Calculated properties

CrMoCN [No. 156] was studied in SevenNet-l3i5 (machine-learned potential) (remark: without LO-TO splitting), where its highest-frequency Γ mode without LO–TO splitting equals 856 1/cm.
MoGeSi [Cmcm] was studied in GGA-PBE (remark: without LO-TO splitting), where its highest-frequency Γ mode without LO–TO splitting equals 359 1/cm.
Sc2AlN3 [C2/c] was studied in PET-OMat-S (machine-learned potential) (remark: without LO-TO splitting), where its highest-frequency Γ mode without LO–TO splitting equals 676 1/cm.
Within GGA-PBE, TaSiC2 [No. 186] (remark: without LO-TO splitting) is found to have a highest-frequency Γ mode without LO–TO splitting of 714 1/cm.
ScInAl2O6 [No. 164] was studied in SevenNet-l3i5 (machine-learned potential) (remark: without LO-TO splitting), where its highest-frequency Γ mode without LO–TO splitting equals 737 1/cm.
Within GGA-PBE, Ga4AlP5 [Imm2] (remark: without LO-TO splitting) is found to have a highest-frequency Γ mode without LO–TO splitting of 428 1/cm.
Within PET-OMat-S (machine-learned potential), ordered NiGe0.5Si0.5 [No. 11] (remark: without LO-TO splitting) is found to have a highest-frequency Γ mode without LO–TO splitting of 375 1/cm.
Within EAM (force field), CoNi2Cu2 [No. 139] (remark: without LO-TO splitting) is found to have a highest-frequency Γ mode without LO–TO splitting of 292 1/cm.
Cu4OS [No. 215] was studied in PBE+U (remark: without LO-TO splitting), where its highest-frequency Γ mode without LO–TO splitting equals 554 1/cm.
ordered Ga0.2Al0.8As [No. 44] was studied in GGA-PBEsol (remark: without LO-TO splitting), where its highest-frequency Γ mode without LO–TO splitting equals 361 1/cm.
ZrMoN2 [No. 187] was studied in GGA-PBEsol (remark: without LO-TO splitting), where its highest-frequency Γ mode without LO–TO splitting equals 543 1/cm.
Sc2SeTe2 [No. 187] was studied in GGA-PBE (remark: without LO-TO splitting), where its highest-frequency Γ mode without LO–TO splitting equals 298 1/cm.